Simulation summary

Formula & Space group & Method & Remark & Result & measured \\
\hline
rhombohedral MgNSc & R-3m & r²SCAN & the magnetic order is undecided & largest atom-resolved magnetic moment 0.34 μB; magnetization 0.00 T; absolute DOS spin polarization at E$_F$ 0.00 %; ferromagnetic stabilization energy relative to the lowest competing magnetic order -1 meV per magnetic atom & - \\
Rh2WO7 & P-1 & r2SCAN+rVV10 & the magnetic order is undecided & largest atom-resolved magnetic moment 0.39 μB; magnetization 0.00 T; absolute DOS spin polarization at E$_F$ 0.00 %; ferromagnetic stabilization energy relative to the lowest competing magnetic order -1 meV per magnetic atom & - \\
tetragonal As$_2$Fe$_2$Pd & I4/mmm & r²SCAN & the magnetic order is undecided & largest atom-resolved magnetic moment 2.31 μB; magnetization 0.63 T; absolute DOS spin polarization at E$_F$ 20 %; ferromagnetic stabilization energy relative to the lowest competing magnetic order 3 meV per magnetic atom & - \\
tetragonal copper(II) oxide (CuO) & P4$_2$/mmc & r2SCAN+U & - & largest atom-resolved magnetic moment 0.64 μB; magnetization 0.00 T; ferromagnetic stabilization energy relative to the lowest competing magnetic order -25 meV per magnetic atom & CuO (monoclinic, C2/c): ordered moment = 0.6 μB (for Cu) \\
monoclinic FeO$_2$Tl & P2$_1$ & r²SCAN & - & largest atom-resolved magnetic moment 3.55 μB; magnetization 0.00 T; ferromagnetic stabilization energy relative to the lowest competing magnetic order -328 meV per magnetic atom & - \\
rhombohedral O$_{13}$Ti$_8$ & R-3 & r2SCAN+U & - & largest atom-resolved magnetic moment 0.63 μB; magnetization 0.00 T; ferromagnetic stabilization energy relative to the lowest competing magnetic order -7 meV per magnetic atom & - \\
tetragonal BaKMoNbO$_6$ & I4$_1$22 & r²SCAN & - & largest atom-resolved magnetic moment 0.76 μB; magnetization 0.00 T; absolute DOS spin polarization at E$_F$ 0.00 %; ferromagnetic stabilization energy relative to the lowest competing magnetic order -49 meV per magnetic atom & - \\
monoclinic CoGeSn & Pc & r²SCAN & - & largest atom-resolved magnetic moment 1.04 μB; magnetization 0.00 T; absolute DOS spin polarization at E$_F$ 3 %; ferromagnetic stabilization energy relative to the lowest competing magnetic order -20 meV per magnetic atom & - \\
triclinic Ni$_6$O$_7$ & P-1 & r2SCAN+U & the magnetic order is undecided & largest atom-resolved magnetic moment 1.59 μB; magnetization 0.00 T; absolute DOS spin polarization at E$_F$ 0.00 %; ferromagnetic stabilization energy relative to the lowest competing magnetic order -3 meV per magnetic atom & - \\
orthorhombic Fe$_2$ScTi & Cmcm & GGA-PBEsol & the magnetic order is undecided & largest atom-resolved magnetic moment 0.25 μB; magnetization 0.07 T; absolute DOS spin polarization at E$_F$ 45 %; ferromagnetic stabilization energy relative to the lowest competing magnetic order 2 meV per magnetic atom & - \\
hexagonal Cr$_3$Se$_8$Ta & P6$_3$/mmc & r²SCAN & - & largest atom-resolved magnetic moment 2.41 μB; magnetization 0.00 T; ferromagnetic stabilization energy relative to the lowest competing magnetic order -91 meV per magnetic atom & - \\
orthorhombic NdO$_5$Ru$_2$ & Pnma & r²SCAN & 4f moments left out; the magnetic order is undecided & largest atom-resolved magnetic moment 0.34 μB; ferromagnetic stabilization energy relative to the lowest competing magnetic order 0.0 meV per magnetic atom & - \\
tetragonal Al$_2$CoFe & P4/mmm & r²SCAN & - & largest atom-resolved magnetic moment 2.09 μB; magnetization 0.00 T; absolute DOS spin polarization at E$_F$ 0.00 % & - \\
rhombohedral CaNdNi$_6$ & R-3m & r²SCAN & 4f moments left out; the magnetic order is undecided & largest atom-resolved magnetic moment 0.39 μB; magnetization 0.15 T; absolute DOS spin polarization at E$_F$ 39 %; ferromagnetic stabilization energy relative to the lowest competing magnetic order 0.0 meV per magnetic atom & - \\
trigonal AlCu$_5$FeO$_{13}$Rh$_5$ & P3m1 & r2SCAN+U & the magnetic order is undecided & largest atom-resolved magnetic moment 3.58 μB; magnetization 0.00 T & - \\
rhombohedral GaMn$_3$Zr$_2$ & R-3m & r²SCAN & - & largest atom-resolved magnetic moment 3.46 μB; magnetization 0.00 T; absolute DOS spin polarization at E$_F$ 0.00 %; ferromagnetic stabilization energy relative to the lowest competing magnetic order -55 meV per magnetic atom & - \\